RbAlTi<sub>2</sub>O<sub>6</sub> in C2/c by DFT (r2SCAN) → effective mass of electrons 5.10 mₑ
AgCrF4 in P21/c by r²SCAN+U → modulus of rigidity 27.2 GPa, Young's modulus 71.2 GPa, negative ratio of transverse to axial strain 0.31, density 5.08 g/cm^3, modulus of hydrostatic compression 53.6 GPa, universal anisotropy index A^U 2.5
K<sub>3</sub>TiO<sub>3</sub>(NH<sub>2</sub>) in P-1 by hybrid DFT (HSE06) → calculated VBM–CBM gap 5.3 eV
CuNBr in P2<sub>1</sub>/c by r²SCAN+rVV10 → hole density-of-states effective mass 4.1 mₑ, hole effective density of states (Nv) at 300 K 2.1e+20 cm⁻³, energy separation ΔE to the next valence band 0.17 eV
FeNiRh4 in Pmmm by DFT (r2SCAN) → plasma frequency ω<sub>p</sub> 2.90 eV, root mean square (RMS) electron velocity on the Fermi surface 1.91 ×10⁵ m/s, product of resistivity and mean free path 12.6 ×10⁻¹⁶ Ω m², min. plasma freq. 2.39 eV, largest principal value of ω<sub>p</sub> 3.30 eV, ρλ product along the best axis 11.2 ×10⁻¹⁶ Ω m²
LaNiAl3 in I4mm by DFT (r2SCAN) → λ<sub>dip</sub> (reflectance) 520 nm, minimum reflectance of the dip 51 %
CaPd<sub>5</sub>P<sub>2</sub> in Immm by DFT (r2SCAN) → Im ε<sub>inter</sub> at ħω = 0.5 eV 84, Im ε<sub>inter</sub> at ħω = 0.75 eV 41, Im ε<sub>inter</sub> at ħω = 1 eV 24, Im ε<sub>inter</sub> at ħω = 1.25 eV 17, Im ε<sub>inter</sub> at ħω = 1.5 eV 15, Im ε<sub>inter</sub> at ħω = 2 eV 13
Cr<sub>3</sub>O<sub>8</sub> in Pnnm by r²SCAN+U → electron mass parallel to the c-axis 1.4 mₑ, m<sub>e</sub>*[010] 14 mₑ, effective electron mass in the a direction 17 mₑ